DFT results

A Ga atom (bonded to 4 O; 3.96 Å from the defect) at interstitial H (charge -1; as a hydroxyl; nearest metals Zn at 2.5 Å, Ga at 2.8 Å, In at 2.9 Å, Zn at 3.0 Å and Ga at 3.1 Å) in amorphous InGaZnO4 cooled from the melt at 270 K/ps was studied in LAK on r2SCAN geometries (remark: such values missed their lab check; a learned potential made the glass; metals trap two of the electrons, and in HSE06 such forms are almost never as stable as charge +1; includes a lasting rearrangement of the glass), where its ⁷¹Ga QCC (C_Q) equals -21.8 MHz.
A Ga atom (bonded to 5 O at 1.85 to 1.99 Å) in amorphous multicomponent oxide with In, Ga and Zn cations in a mole ratio of 2:3:1 (defect-free, quenched sample 2) was studied in HSE06 on r2SCAN geometries (remark: such values missed their lab check; a learned potential made the glass), where its ⁷¹Ga QCC (C_Q) equals -6.9 MHz.
Within r2SCAN, a Ga atom (with a share of the trapped electrons; neighbours O at 1.85, 1.90 and 1.91 Å; nearest metal Ga at 2.37 Å; 4.1 Å from the defect) at an O vacancy holding one H (charge -1; as H on metal; the missing O was bonded to 1 Ga and 3 Zn; nearest metals Ga at 1.8 Å, Zn at 1.9 Å, Zn at 2.2 Å, Zn at 2.6 Å and Zn at 3.3 Å) in amorphous multicomponent oxide with In, Ga and Zn cations in a mole ratio of 1:3:6 (remark: such values missed their lab check; a learned potential made the glass; metals trap two of the electrons, and in HSE06 such forms are almost never as stable as charge +1) is found to have a ⁷¹Ga QCC (C_Q) of -22.6 MHz and an electric field gradient asymmetry parameter of 0.51.
A Ga atom (bonded to 5 O; 3.53 Å from the defect) at interstitial H (charge +1; as a hydroxyl; nearest metals In at 2.4 Å, Ga at 2.5 Å, Ga at 2.6 Å, Ga at 2.8 Å and Ga at 3.0 Å) in amorphous multicomponent oxide with In, Ga and Zn cations in a mole ratio of 1:4:1 was studied in LAK on r2SCAN geometries (remark: such values missed their lab check; a learned potential made the glass), where its ⁷¹Ga QCC (C_Q) equals -15.5 MHz.
Within LAK on r2SCAN geometries, a Ga atom (bonded to 4 O at 1.83 to 1.88 Å) in indium gallium oxide (amorphous, 1 In per 1 Ga) (defect-free, quenched sample 3) (remark: such values missed their lab check; a learned potential made the glass) is found to have a ⁷¹Ga QCC (C_Q) of 6.7 MHz.
A Ga atom (bonded to 5 O; 3.81 Å from the defect) at interstitial H (charge +1; as a hydroxyl; nearest metals In at 2.6 Å, In at 2.7 Å, In at 2.7 Å, Zn at 2.8 Å and Ga at 3.2 Å) in amorphous multicomponent oxide with In, Ga and Zn cations in a mole ratio of 2:1:1 was studied in LAK on r2SCAN geometries (remark: such values missed their lab check; a learned potential made the glass), where its ⁷¹Ga QCC (C_Q) equals 6.7 MHz.
A Ga atom (bonded to 5 O at 1.86 to 2.15 Å) in amorphous-phase Ga2O3 (defect-free, quenched sample 4) was studied in r2SCAN (remark: such values missed their lab check; a learned potential made the glass), where its ⁷¹Ga QCC (C_Q) equals -11.7 MHz and its electric field gradient asymmetry parameter equals 0.75.
A Ga atom (bonded to 4 O; 3.18 Å from the defect) at an O vacancy holding one H (charge +1; as H on metal; the missing O was bonded to 2 In and 1 Ga; nearest metals Ga at 1.6 Å, In at 2.1 Å, In at 2.9 Å, In at 3.1 Å and Ga at 3.2 Å) in amorphous In-Ga-Zn oxide (In:Ga:Zn = 4:2:3) was studied in HSE06 on r2SCAN geometries (remark: such values missed their lab check; a learned potential made the glass), where its ⁷¹Ga QCC (C_Q) equals 15.3 MHz.